First-principles data

Q: What does HSE06 on r2SCAN geometries give for an In atom (neighbours O at 2.15, 2.17, 2.18, 2.19 and 2.20 Å; nearest metal Ga at 3.06 Å; 4.1 Å from the defect) at an O vacancy (charge +1; the missing O was bonded to 1 In and 2 Ga; nearest metals In at 1.6 Å, Ga at 2.6 Å, Ga at 3.1 Å, Zn at 3.3 Å and Ga at 3.4 Å) in amorphous 1:4:1 indium-gallium-zinc oxide (remark: not checked against measurements; a learned potential made the glass; this method's Ga and In couplings were 30 to 70% too small in two measured radicals; the isotropic part lacks core polarization; this form is never the stable one in HSE06)?
A: The ¹¹⁵In isotropic hyperfine coupling constant is 109 MHz, the weakest principal hyperfine coupling to the indium-115 nucleus is 108 MHz, the ¹¹⁵In HFCC (intermediate-magnitude principal component) is 109 MHz and the largest-magnitude principal value of the ¹¹⁵In hyperfine tensor is 110 MHz.

Q: What does HSE06 on r2SCAN geometries give for an In atom (neighbours O at 2.07, 2.12, 2.18 and 2.34 Å; nearest metal Ga at 3.28 Å; 2.12 Å from the defect) with the most spin in its sphere at an O vacancy holding one H (charge 0; as H on metal; the missing O was bonded to 4 In; nearest metals In at 2.1 Å, In at 2.2 Å, In at 2.6 Å, In at 2.7 Å and Ga at 3.6 Å) in low-density a-InGaZnO4 model with ρ = 5.53 g·cm⁻³ (remark: not checked against measurements; a learned potential made the glass; this method's Ga and In couplings were 30 to 70% too small in two measured radicals; the isotropic part lacks core polarization; this form is never the stable one in HSE06)?
A: The ¹¹⁵In isotropic hyperfine coupling constant is 2871 MHz, the weakest principal hyperfine coupling to the indium-115 nucleus is 2776 MHz, the ¹¹⁵In HFCC (intermediate-magnitude principal component) is 2779 MHz and the largest-magnitude principal value of the ¹¹⁵In hyperfine tensor is 3056 MHz.

Q: What does HSE06 on r2SCAN geometries give for an In atom (neighbours O at 2.11, 2.19, 2.21, 2.23, 2.25, 2.28 and 2.51 Å; nearest metal Ga at 3.02 Å; 3.18 Å from the defect) at interstitial H (charge 0; as H on metal; nearest metals In at 2.1 Å, Ga at 2.7 Å, In at 2.8 Å, In at 3.2 Å and Ga at 3.2 Å) in non-crystalline In-Ga oxide of metal composition In:Ga = 2:1 (remark: a learned potential made the glass; the structure isn't a minimum in HSE06; this method's Ga and In couplings were 30 to 70% too small in two measured radicals; the isotropic part lacks core polarization; this form is never the stable one in HSE06)?
A: The ¹¹⁵In isotropic hyperfine coupling constant is -29.3 MHz, the weakest principal hyperfine coupling to the indium-115 nucleus is -28.8 MHz, the ¹¹⁵In HFCC (intermediate-magnitude principal component) is -29.3 MHz and the largest-magnitude principal value of the ¹¹⁵In hyperfine tensor is -29.8 MHz.

Task: estimate the r²SCAN result for an In atom (neighbours O at 2.07, 2.11, 2.20, 2.21, 2.26 and 2.32 Å; nearest metal Ga at 2.94 Å; 3.72 Å from the defect) at an O vacancy (charge +1; the missing O was bonded to 2 Ga and 1 Zn; nearest metals Ga at 1.5 Å, Ga at 1.6 Å, Zn at 3.0 Å, Zn at 3.1 Å and Zn at 3.5 Å) in amorphous In-Ga-Zn oxide (In:Ga:Zn = 1:3:6) (remark: not checked against measurements; a learned potential made the glass; this method's Ga and In couplings were 30 to 70% too small in two measured radicals; the isotropic part lacks core polarization; this form is never the stable one in HSE06).
Answer: ¹¹⁵In isotropic hyperfine coupling constant 62.4 MHz, weakest principal hyperfine coupling to the indium-115 nucleus 60.6 MHz, ¹¹⁵In HFCC (intermediate-magnitude principal component) 61.0 MHz and largest-magnitude principal value of the ¹¹⁵In hyperfine tensor 65.4 MHz

Q: What does HSE06 on r2SCAN geometries give for an In atom (neighbours O at 2.10, 2.10, 2.23, 2.24, 2.40 and 2.44 Å; nearest metal Ga at 3.07 Å; 3.75 Å from the defect) at an O vacancy (charge +1; the missing O was bonded to 1 In and 3 Ga; nearest metals Ga at 1.6 Å, Ga at 1.8 Å, Ga at 2.3 Å, In at 2.4 Å and Ga at 3.2 Å) in amorphous 1:3:2 indium-gallium-zinc oxide (remark: not checked against measurements; a learned potential made the glass; this method's Ga and In couplings were 30 to 70% too small in two measured radicals; the isotropic part lacks core polarization; this form is never the stable one in HSE06)?
A: The ¹¹⁵In isotropic hyperfine coupling constant is 52.4 MHz, the weakest principal hyperfine coupling to the indium-115 nucleus is 51.5 MHz, the ¹¹⁵In HFCC (intermediate-magnitude principal component) is 51.6 MHz and the largest-magnitude principal value of the ¹¹⁵In hyperfine tensor is 54.2 MHz.

Q: What does HSE06 on r2SCAN geometries give for an In atom (neighbours O at 2.05, 2.14, 2.26 and 2.33 Å; nearest metal Zn at 2.76 Å; 2.83 Å from the defect) with the most spin in its sphere at an O vacancy holding one H (charge 0; as H on metal; the missing O was bonded to 3 In and 1 Zn; nearest metals Zn at 1.9 Å, In at 2.5 Å, Zn at 2.6 Å, In at 2.6 Å and In at 2.8 Å) in amorphous 5:1:6 indium-gallium-zinc oxide (remark: not checked against measurements; a learned potential made the glass; the structure isn't a minimum in HSE06; it may ionize in a larger cell; this method's Ga and In couplings were 30 to 70% too small in two measured radicals; the isotropic part lacks core polarization; this form is never the stable one in HSE06)?
A: The ¹¹⁵In isotropic hyperfine coupling constant is 3409 MHz, the weakest principal hyperfine coupling to the indium-115 nucleus is 3356 MHz, the ¹¹⁵In HFCC (intermediate-magnitude principal component) is 3359 MHz and the largest-magnitude principal value of the ¹¹⁵In hyperfine tensor is 3511 MHz.

Q: What does r²SCAN give for an In atom (neighbours O at 2.09, 2.11, 2.15, 2.17 and 2.34 Å; nearest metal Ga at 3.04 Å; 4.83 Å from the defect) at an O vacancy holding two H (charge +1; as H2; the missing O was bonded to 1 In, 1 Ga and 1 Zn; nearest metals Ga at 2.0 Å, Zn at 2.0 Å, In at 2.9 Å, Ga at 3.1 Å and Ga at 3.2 Å) in amorphous In-Ga-Zn oxide (In:Ga:Zn = 1:2:1) (remark: not checked against measurements; a learned potential made the glass; this method's Ga and In couplings were 30 to 70% too small in two measured radicals; the isotropic part lacks core polarization; this form is never the stable one in HSE06)?
A: The ¹¹⁵In isotropic hyperfine coupling constant is 115 MHz, the weakest principal hyperfine coupling to the indium-115 nucleus is 114 MHz, the ¹¹⁵In HFCC (intermediate-magnitude principal component) is 115 MHz and the largest-magnitude principal value of the ¹¹⁵In hyperfine tensor is 117 MHz.

Q: What does LAK on r2SCAN geometries give for an In atom (neighbours O at 2.08, 2.09, 2.15, 2.16 and 2.33 Å; nearest metal Zn at 3.11 Å; 3.46 Å from the defect) at interstitial H (charge 0; as H on metal; nearest metals Zn at 1.7 Å, Zn at 1.8 Å, Zn at 2.5 Å, Zn at 2.8 Å and Zn at 2.8 Å) in amorphous In-Zn oxide (In:Zn = 1:3) (remark: a learned potential made the glass; the structure isn't a minimum in HSE06; the isotropic part lacks core polarization; this form is never the stable one in HSE06)?
A: The ¹¹⁵In isotropic hyperfine coupling constant is -37.5 MHz, the weakest principal hyperfine coupling to the indium-115 nucleus is -36.9 MHz, the ¹¹⁵In HFCC (intermediate-magnitude principal component) is -37.2 MHz and the largest-magnitude principal value of the ¹¹⁵In hyperfine tensor is -38.3 MHz.

Q: What does HSE06 on r2SCAN geometries give for an In atom (neighbours O at 2.06, 2.08, 2.17, 2.19 and 2.24 Å; nearest metal In at 3.09 Å; 2.48 Å from the defect) at interstitial H (charge 0; as H on metal; nearest metals In at 2.0 Å, In at 2.2 Å, Ga at 2.3 Å, In at 2.5 Å and In at 3.3 Å) in amorphous 4:2:3 indium-gallium-zinc oxide (remark: a learned potential made the glass; this method's Ga and In couplings were 30 to 70% too small in two measured radicals; the isotropic part lacks core polarization; this form is never the stable one in HSE06)?
A: The ¹¹⁵In isotropic hyperfine coupling constant is -57.8 MHz, the weakest principal hyperfine coupling to the indium-115 nucleus is -55.9 MHz, the ¹¹⁵In HFCC (intermediate-magnitude principal component) is -57.8 MHz and the largest-magnitude principal value of the ¹¹⁵In hyperfine tensor is -59.6 MHz.

Task: estimate the r²SCAN result for an In atom (neighbours O at 2.07, 2.11, 2.12 and 2.35 Å; nearest metal Ga at 3.20 Å; 2.1 Å from the defect) at an O vacancy (charge +1; the missing O was bonded to 2 In and 1 Ga; nearest metals Ga at 1.9 Å, In at 2.1 Å, In at 2.7 Å, Ga at 3.5 Å and Ga at 3.5 Å) in non-crystalline In-Ga oxide of metal composition In:Ga = 1:2 (remark: not checked against measurements; a learned potential made the glass; this method's Ga and In couplings were 30 to 70% too small in two measured radicals; the isotropic part lacks core polarization; this form is never the stable one in HSE06).
Answer: ¹¹⁵In isotropic hyperfine coupling constant 1446 MHz, weakest principal hyperfine coupling to the indium-115 nucleus 1386 MHz, ¹¹⁵In HFCC (intermediate-magnitude principal component) 1389 MHz and largest-magnitude principal value of the ¹¹⁵In hyperfine tensor 1564 MHz

Task: estimate the HSE06 on r2SCAN geometries result for an In atom (neighbours O at 2.04, 2.11, 2.14, 2.19 and 2.19 Å; nearest metal In at 3.11 Å; 2.82 Å from the defect) at interstitial H (charge 0; as H on metal; nearest metals Zn at 1.7 Å, In at 2.2 Å, In at 2.8 Å, In at 3.0 Å and Ga at 3.2 Å) in amorphous 10:1:1 indium-gallium-zinc oxide (remark: a learned potential made the glass; the structure isn't a minimum in HSE06; this method's Ga and In couplings were 30 to 70% too small in two measured radicals; the isotropic part lacks core polarization; this form is never the stable one in HSE06).
Answer: ¹¹⁵In isotropic hyperfine coupling constant -40.0 MHz, weakest principal hyperfine coupling to the indium-115 nucleus -38.8 MHz, ¹¹⁵In HFCC (intermediate-magnitude principal component) -39.7 MHz and largest-magnitude principal value of the ¹¹⁵In hyperfine tensor -41.6 MHz

Q: What does HSE06 on r2SCAN geometries give for an In atom (neighbours O at 2.10, 2.12, 2.18, 2.20, 2.26 and 2.38 Å; nearest metal Ga at 2.95 Å; 4.54 Å from the defect) at an O vacancy holding one H (charge 0; as H on metal; the missing O was bonded to 3 Ga; nearest metals Ga at 1.7 Å, Ga at 1.8 Å, Ga at 2.2 Å, Ga at 3.4 Å and Ga at 3.5 Å) in non-crystalline In-Ga oxide of metal composition In:Ga = 1:5 (remark: not checked against measurements; a learned potential made the glass; it may ionize in a larger cell; this method's Ga and In couplings were 30 to 70% too small in two measured radicals; the isotropic part lacks core polarization; this form is never the stable one in HSE06)?
A: The ¹¹⁵In isotropic hyperfine coupling constant is 87.0 MHz, the weakest principal hyperfine coupling to the indium-115 nucleus is 86.0 MHz, the ¹¹⁵In HFCC (intermediate-magnitude principal component) is 86.0 MHz and the largest-magnitude principal value of the ¹¹⁵In hyperfine tensor is 88.0 MHz.

Q: What does r²SCAN give for an In atom (neighbours O at 2.04, 2.09, 2.11, 2.15 and 2.32 Å; nearest metal Zn at 3.16 Å; 5.11 Å from the defect) at an O vacancy (charge +1; the missing O was bonded to 3 In and 1 Zn; nearest metals Zn at 1.7 Å, In at 2.1 Å, In at 2.4 Å, In at 2.7 Å and In at 3.4 Å) in amorphous 3:1:2 indium-gallium-zinc oxide (remark: not checked against measurements; a learned potential made the glass; it may ionize in a larger cell; this method's Ga and In couplings were 30 to 70% too small in two measured radicals; the isotropic part lacks core polarization; this form is never the stable one in HSE06)?
A: The ¹¹⁵In isotropic hyperfine coupling constant is 109 MHz, the weakest principal hyperfine coupling to the indium-115 nucleus is 108 MHz, the ¹¹⁵In HFCC (intermediate-magnitude principal component) is 108 MHz and the largest-magnitude principal value of the ¹¹⁵In hyperfine tensor is 111 MHz.

Task: estimate the LAK on r2SCAN geometries result for an In atom (neighbours O at 2.10, 2.11, 2.17, 2.19 and 2.20 Å; nearest metal Zn at 2.90 Å; 5.07 Å from the defect) at an O vacancy (charge +1; the missing O was bonded to 1 In and 3 Zn; nearest metals Zn at 1.9 Å, Zn at 2.5 Å, In at 2.5 Å, Zn at 2.7 Å and Zn at 3.0 Å) in amorphous In-Zn oxide (In:Zn = 1:2) (remark: not checked against measurements; a learned potential made the glass; the isotropic part lacks core polarization; this form is never the stable one in HSE06).
Answer: ¹¹⁵In isotropic hyperfine coupling constant 31.8 MHz, weakest principal hyperfine coupling to the indium-115 nucleus 29.9 MHz, ¹¹⁵In HFCC (intermediate-magnitude principal component) 30.1 MHz and largest-magnitude principal value of the ¹¹⁵In hyperfine tensor 35.3 MHz

Task: estimate the LAK on r2SCAN geometries result for an In atom (neighbours O at 2.14, 2.15, 2.15, 2.15, 2.18 and 2.46 Å; nearest metal In at 3.23 Å; 3.75 Å from the defect) at interstitial H (charge 0; as H on metal; nearest metals Zn at 1.7 Å, In at 2.7 Å, In at 2.9 Å, Zn at 2.9 Å and In at 3.5 Å) in amorphous 5:1:3 indium-gallium-zinc oxide (remark: a learned potential made the glass; the structure isn't a minimum in HSE06; the isotropic part lacks core polarization; this form is never the stable one in HSE06).
Answer: ¹¹⁵In isotropic hyperfine coupling constant -26.7 MHz, weakest principal hyperfine coupling to the indium-115 nucleus -26.2 MHz, ¹¹⁵In HFCC (intermediate-magnitude principal component) -26.7 MHz and largest-magnitude principal value of the ¹¹⁵In hyperfine tensor -27.2 MHz

Task: estimate the HSE06 on r2SCAN geometries result for an In atom (neighbours O at 2.12, 2.15, 2.17, 2.20 and 2.24 Å; nearest metal Ga at 2.96 Å; 2.19 Å from the defect) at an O vacancy (charge +1; the missing O was bonded to 2 In and 2 Zn; nearest metals Zn at 1.8 Å, Zn at 1.9 Å, In at 2.2 Å, In at 2.6 Å and Ga at 3.3 Å) in amorphous 2:1:2 indium-gallium-zinc oxide (remark: not checked against measurements; a learned potential made the glass; it may ionize in a larger cell; this method's Ga and In couplings were 30 to 70% too small in two measured radicals; the isotropic part lacks core polarization; this form is never the stable one in HSE06).
Answer: ¹¹⁵In isotropic hyperfine coupling constant 296 MHz, weakest principal hyperfine coupling to the indium-115 nucleus 277 MHz, ¹¹⁵In HFCC (intermediate-magnitude principal component) 280 MHz and largest-magnitude principal value of the ¹¹⁵In hyperfine tensor 331 MHz

Task: estimate the r²SCAN result for an In atom (neighbours O at 2.06, 2.11, 2.14, 2.23, 2.29 and 2.40 Å; nearest metal Ga at 2.99 Å; 5.51 Å from the defect) at an O vacancy (charge +1; the missing O was bonded to 2 In and 1 Ga; nearest metals In at 2.0 Å, Ga at 3.1 Å, In at 3.1 Å, Ga at 3.2 Å and Ga at 3.2 Å) in non-crystalline In-Ga oxide of metal composition In:Ga = 1:1 (remark: not checked against measurements; a learned potential made the glass; this method's Ga and In couplings were 30 to 70% too small in two measured radicals; the isotropic part lacks core polarization; this form is never the stable one in HSE06).
Answer: ¹¹⁵In isotropic hyperfine coupling constant 53.3 MHz, weakest principal hyperfine coupling to the indium-115 nucleus 51.7 MHz, ¹¹⁵In HFCC (intermediate-magnitude principal component) 52.1 MHz and largest-magnitude principal value of the ¹¹⁵In hyperfine tensor 56.2 MHz

Q: What does LAK on r2SCAN geometries give for an In atom (neighbours O at 2.12, 2.12, 2.34 and 2.35 Å; H at 2.42 Å; nearest metal Zn at 2.84 Å; 1.94 Å from the defect) with the most spin in its sphere at an O vacancy holding one H (charge 0; as H on metal; the missing O was bonded to 1 In and 3 Zn; nearest metals Zn at 1.7 Å, In at 1.9 Å, Zn at 2.1 Å, Zn at 2.6 Å and Zn at 3.5 Å) in amorphous In-Ga-Zn oxide (In:Ga:Zn = 1:1:2) (remark: not checked against measurements; a learned potential made the glass; it may ionize in a larger cell; the isotropic part lacks core polarization; this form is never the stable one in HSE06)?
A: The ¹¹⁵In isotropic hyperfine coupling constant is 6236 MHz, the weakest principal hyperfine coupling to the indium-115 nucleus is 6153 MHz, the ¹¹⁵In HFCC (intermediate-magnitude principal component) is 6159 MHz and the largest-magnitude principal value of the ¹¹⁵In hyperfine tensor is 6396 MHz.

Q: What does LAK on r2SCAN geometries give for an In atom (neighbours O at 2.11, 2.16, 2.16, 2.17, 2.28 and 2.39 Å; nearest metal Ga at 3.06 Å; 2.95 Å from the defect) at interstitial H (charge 0; as H on metal; nearest metals Zn at 1.7 Å, Ga at 1.9 Å, In at 2.9 Å, Ga at 3.1 Å and In at 3.1 Å) in amorphous 2:2:1 indium-gallium-zinc oxide (remark: a learned potential made the glass; the structure isn't a minimum in HSE06; the isotropic part lacks core polarization; this form is never the stable one in HSE06)?
A: The ¹¹⁵In isotropic hyperfine coupling constant is -46.2 MHz, the weakest principal hyperfine coupling to the indium-115 nucleus is -45.3 MHz, the ¹¹⁵In HFCC (intermediate-magnitude principal component) is -45.3 MHz and the largest-magnitude principal value of the ¹¹⁵In hyperfine tensor is -48.1 MHz.

Task: estimate the r²SCAN result for an In atom (neighbours O at 2.10, 2.16, 2.17, 2.20 and 2.21 Å; nearest metal Zn at 3.05 Å; 2.19 Å from the defect) at an O vacancy (charge +1; the missing O was bonded to 3 In; nearest metals In at 2.2 Å, In at 2.2 Å, In at 2.4 Å, Zn at 3.2 Å and Zn at 3.4 Å) in non-crystalline In-Zn oxide of metal composition In:Zn = 1:1 (remark: not checked against measurements; a learned potential made the glass; it may ionize in a larger cell; this method's Ga and In couplings were 30 to 70% too small in two measured radicals; the isotropic part lacks core polarization; this form is never the stable one in HSE06).
Answer: ¹¹⁵In isotropic hyperfine coupling constant 953 MHz, weakest principal hyperfine coupling to the indium-115 nucleus 923 MHz, ¹¹⁵In HFCC (intermediate-magnitude principal component) 924 MHz and largest-magnitude principal value of the ¹¹⁵In hyperfine tensor 1014 MHz

Task: estimate the LAK on r2SCAN geometries result for an In atom (neighbours O at 2.03, 2.05, 2.08 and 2.10 Å; nearest metal Zn at 3.00 Å; 5.07 Å from the defect) at an O vacancy (charge +1; the missing O was bonded to 3 Zn; nearest metals Zn at 1.9 Å, Zn at 1.9 Å, Zn at 2.5 Å, Zn at 3.0 Å and Zn at 3.0 Å) in amorphous 1:1:4 indium-gallium-zinc oxide (remark: not checked against measurements; a learned potential made the glass; it may ionize in a larger cell; the isotropic part lacks core polarization; this form is never the stable one in HSE06).
Answer: ¹¹⁵In isotropic hyperfine coupling constant 200 MHz, weakest principal hyperfine coupling to the indium-115 nucleus 197 MHz, ¹¹⁵In HFCC (intermediate-magnitude principal component) 197 MHz and largest-magnitude principal value of the ¹¹⁵In hyperfine tensor 204 MHz

Task: estimate the HSE06 on r2SCAN geometries result for an In atom (neighbours O at 2.06, 2.07, 2.13, 2.14 and 2.24 Å; nearest metal In at 3.18 Å; 4.23 Å from the defect) at an O vacancy (charge +1; the missing O was bonded to 2 In and 1 Zn; nearest metals In at 1.5 Å, In at 2.5 Å, Zn at 2.7 Å, Ga at 3.2 Å and In at 3.5 Å) in amorphous In-Ga-Zn oxide (In:Ga:Zn = 3:1:1) (remark: not checked against measurements; a learned potential made the glass; this method's Ga and In couplings were 30 to 70% too small in two measured radicals; the isotropic part lacks core polarization; this form is never the stable one in HSE06).
Answer: ¹¹⁵In isotropic hyperfine coupling constant 37.0 MHz, weakest principal hyperfine coupling to the indium-115 nucleus 36.4 MHz, ¹¹⁵In HFCC (intermediate-magnitude principal component) 36.6 MHz and largest-magnitude principal value of the ¹¹⁵In hyperfine tensor 38.0 MHz

Q: What does HSE06 on r2SCAN geometries give for an In atom (neighbours O at 2.09, 2.11, 2.20, 2.25 and 2.32 Å; H at 2.00 Å; nearest metal In at 2.98 Å; 2.0 Å from the defect) at an O vacancy holding one H (charge 0; as H on metal; the missing O was bonded to 1 In and 2 Ga; nearest metals Ga at 1.8 Å, Ga at 1.9 Å, In at 2.2 Å, Ga at 3.5 Å and Ga at 3.8 Å) in amorphous 2:3:1 indium-gallium-zinc oxide (remark: not checked against measurements; a learned potential made the glass; this method's Ga and In couplings were 30 to 70% too small in two measured radicals; the isotropic part lacks core polarization; this form is never the stable one in HSE06)?
A: The ¹¹⁵In isotropic hyperfine coupling constant is -105 MHz, the weakest principal hyperfine coupling to the indium-115 nucleus is -97.0 MHz, the ¹¹⁵In HFCC (intermediate-magnitude principal component) is -108 MHz and the largest-magnitude principal value of the ¹¹⁵In hyperfine tensor is -110 MHz.

Q: What does r²SCAN give for an In atom (neighbours O at 2.10, 2.17, 2.24, 2.24, 2.25 and 2.40 Å; nearest metal Ga at 3.06 Å; 4.6 Å from the defect) at an O vacancy (charge +1; the missing O was bonded to 3 In and 1 Ga; nearest metals Ga at 1.8 Å, In at 2.3 Å, In at 2.6 Å, In at 2.7 Å and In at 3.7 Å) in amorphous 3:2:1 indium-gallium-zinc oxide (remark: not checked against measurements; a learned potential made the glass; this method's Ga and In couplings were 30 to 70% too small in two measured radicals; the isotropic part lacks core polarization; this form is never the stable one in HSE06)?
A: The ¹¹⁵In isotropic hyperfine coupling constant is 102 MHz, the weakest principal hyperfine coupling to the indium-115 nucleus is 101 MHz, the ¹¹⁵In HFCC (intermediate-magnitude principal component) is 101 MHz and the largest-magnitude principal value of the ¹¹⁵In hyperfine tensor is 106 MHz.